Calculated properties

- NO adsorbed on O-precovered Ru(0001) with 9.8 O atoms per nm², cell cross-section 1.02 nm^2: optB88-vdW//rev-vdW-DF2 (remark: the same calculation in rev-vdW-DF2 missed its lab check on clean surfaces) ΔE_ads (negative for stable adsorption) -2.34 eV, adsorption energy difference from the bare surface (positive if weaker) 0.46 eV